Calculated properties

According to N12, a neutral silicon vacancy (4-fold site) in ordered Sn0.5GeSi1.5N4 (Imm2) (28-atom cell) (remark: doubtful: the cell, or its vacuum, may be too small for this result) has a calculated maximum gap around the Fermi energy of 1.728 eV and a calculated HOMO-LUMO energy gap ΔEHL of 0.209 eV.